{"formula": "CoNi2CuSi4", "sg": "R-3m", "case": "spin-orbit: if heavy", "xc": "linear response in r2SCAN", "electron-phonon coupling λ in r2SCAN, with any correction for spin-orbit coupling": 0.30}
{"formula": "Zr2MoTc", "sg": "Fm-3m", "xc": "PBEsol", "energy of formation [eV/atom]": -0.1}
{"formula": "CuBe2BS4", "sg": "I-4", "xc": "HSE06", "energy above competing phases [meV/atom]": 43}
{"formula": "Si10C9", "sg": "C222", "xc": "r²SCAN", "energy of formation [eV/atom]": -0.2}
{"formula": "dinickel trioxide (Ni2O3)", "sg": "R-3", "case": "double counting: following, bands: r2scan, kelvin: 600, wavelength: 633", "xc": "r2SCAN+DMFT at 600 K with a U on the anions", "paramagnet's gap in DMFT's optics [eV]": 1.2, "reflectance at 633 nm by DMFT [%]": 31, "absorption coefficient at 633 nm by DMFT [per μm]": 30.0, "photon energy at which an insulator's absorption reaches 5 per μm by DMFT [eV]": 1.2, "solar absorptance of an insulator's 200 nm film by DMFT [%]": 73}
{"formula": "Sc3GaZr3O12", "sg": "R3", "xc": "r²SCAN", "shear modulus [GPa]": 87, "Young's modulus [GPa]": 230}
{"formula": "TlBaAg2Cu2Se4", "sg": "Cmm2", "xc": "r²SCAN", "volume [Å³/atom]": 23}
{"formula": "LiNiSi", "sg": "Pnma", "xc": "r²SCAN", "ratio of the second-greatest to the greatest of the three principal plasma energies": 0.81, "share of sunlight that a flat surface absorbs [%]": 41, "transmittance of daylight through a film 10 nm thick [%]": 27, "plasmonic quality −ε1/ε2 at 532 nm": 0.36, "reflectance at 532 nm [%]": 57, "contrast of the reflectance between polarisations at 532 nm [points]": 7}
{"formula": "tungstic oxide (WO3)", "sg": "P63", "lab value": "WO3 (P21/c): bulk modulus 27 GPa", "xc": "r²SCAN", "bulk modulus [GPa]": 51}
{"formula": "MgBe3GeN4", "sg": "P3m1", "xc": "r²SCAN", "density [g/cm³]": 3.94, "energy above competing phases [meV/atom]": 125, "cohesive energy [eV/atom]": 4.90}
{"formula": "SbTe2", "sg": "P-3m1", "case": "(11-22) surface", "xc": "r2SCAN+rVV10", "remark": "perhaps lowered by a distortion", "surface energy [J/m2]": 0.3}
{"formula": "RhVO4", "sg": "I41md", "xc": "r2SCAN+U with independent particles and r2SCAN+U's gap, where absorption reaches 1 per μm", "remark": "0.46 eV above the gap", "photon energy at which absorption reaches 1 per μm [eV]": 0.84}